Computed values

Within r²SCAN, an In atom (bonded to 5 O; to 6 O without the defect; 2.23 Å from the defect) at an O vacancy (charge +2; the missing O was bonded to 1 In and 3 Zn; nearest metals Zn at 2.1 Å, In at 2.2 Å, Zn at 2.7 Å, Zn at 2.8 Å and Ga at 3.3 Å) in a-InGaZnO4 at a low density of 5.53 g/cm³ (remark: such values missed their lab check, which had only other elements; a learned potential made the glass) is found to have a ¹¹⁵In NMR quadrupolar coupling parameter C_Q of -228 MHz and an asymmetry parameter of the nuclear quadrupole interaction of 0.14.
Within r²SCAN+rVV10, the reaction O-H* + O-SiH2(NHtBu)* → (O)2SiH2* + tBuNH2 (later ligand exchange; following O-H* + SiH2(NHtBu)2 → O-SiH2(NHtBu)* + tBuNH2; the grafted Si is bonded to one O of the surface) on hydroxylated α-Al2O3 substrate, (0001) face, bridging OH site density 15.3 nm⁻² (A = 1.37 nm² per surface cell) is found to have a d(H–N) at the TS (bond formed) of 1.42 angstrom, a d(Si–O) at the TS (bond formed) of 1.98 angstrom, a TS bond length of the O–H bond that is cleaved of 1.15 angstrom, a TS bond length of the Si–N bond that is cleaved of 1.92 angstrom and a lower bound on the imaginary vibrational wavenumber of the transition state of 645 cm⁻¹.